Computed values

| Compound | Space group | Theory | Result |
|---|---|---|---|
| cubic CdS(110)/SnSe(010) (Cmcm) heterostructure, fit 2 | - | r²SCAN+rVV10 with HSE06 band edges | ΔEv (CdS relative to SnSe) -1.57 eV; ΔEc (CdS relative to SnSe) 0.0533 eV |
| MoSeTe/PdSe2 vdW heterojunction | - | HSE06 with r²SCAN's spin-orbit shift | computed band gap of PdSe2 2.25 eV; computed band gap of MoSeTe 1.59 eV |
| Os contact to InP(100) | - | r2SCAN | interface energy 1.35 J/m² |
| BiMgZnInO6 | R3 | an optimally tuned hybrid (PBE-based) | tuned short-range Hartree–Fock exchange fraction 22.5 %; spread of the Wannier function used for tuning 1.03 Å² |